Simulation summary

Crystal, Symmetry, System, Method, Calculated bandgap energy [eV]
ScSCl, "Pmmn, orthorhombic", "sheet, 1L", rev-vdW-DF2, 2.03
Rh3GeBi2, "Cmc21, orthorhombic", "(1 0 0) face, 5.8 Å slab", HISS, 0.00
MnTl2Cl2Br4, "I4/mmm, tetragonal", "(1 0 1) face, 17.1 Å slab", HISS, 1.31
AlMgCa, "P-62m, hexagonal", -, DFT-HSE06, 0.00
Pt8Fe2Mn, "C2/m, monoclinic", -, DFT-PBEsol, 0.00
Cr2Ag2SbS6, C2/m, "(010) surface, 10.7 Å film", HISS, 0.98
AgAuCuSn, P21/m, -, DFT-HSE06, 0.00
TaTi2, -, "(10-11) film, t ≈ 9 Å, outermost Ti atoms replaced with Sc", DFT-HSE06, 0.00
Rh3Ta, -, "(111) film, t ≈ 11 Å, outermost Rh atoms replaced with Co", DFT-PBEsol, 0.00
ordered Ba0.5Sr0.5, -, "(001) film, t ≈ 10 Å, outermost Ba atoms replaced with La", DFT-HSE06, 0.00
Ba2Ag2S2Se, C2/m, -, rev-vdW-DF2, 1.03
PdTa2, "Fmmm, orthorhombic", "(1 1 0) face, 13.8 Å slab", MS0, 0.00
ZnAuLaAs2, "P3m1, trigonal", -, DFT-HSE06, 0.00
SnPb4SeTe4, "R-3m, rhombohedral", -, DFT-HSE06, 0.84
Si2Se, "Cmcm, orthorhombic", "sheet, thickness of 2 layers", DFT-HSE06, 0.65
Ru2Rh3Pt4, C2/m, "(100) surface, 5.5 Å film", HSEsol, 0.00
ordered In0.4Ga0.6P0.4Sb0.6, "Cm, monoclinic", -, HISS+SOC, 0.83
ordered AgGaS0.5Se1.5, "C2, monoclinic", "(1 0 0) face, 10.9 Å slab", HISS, 2.71
Al6RhGe2, "P-62m, hexagonal", "(10-10) face, 17.5 Å slab", DFT-PBEsol, 0.00
WNb2ZrN4, "P3m1, trigonal", "(11-20) face, 7.4 Å slab", r²SCAN+SOC, 0.00
InZr2, "C2/m, monoclinic", "(0 0 1) face, 13.8 Å slab", r²SCAN+rVV10, 0.00
AuPt3, "Pmmm, orthorhombic", "(1 1 0) face, 11.4 Å slab", DFT-HSE06, 0.00
Cu2NiFe, "P4mm, tetragonal", "(1 1 0) face, 3.5 Å slab", PBEsol+DMFT, 0.00
PtS2Cl2, C2/m, "sheet, 4 layers", GW (G0W0@r²SCAN), 1.82